Calculated properties

PET-OMat-S (machine-learned potential) gives Cd5Hg3S7Te [Cm] (remark: without LO-TO splitting) an ω_max(Γ) of 271 cm⁻¹.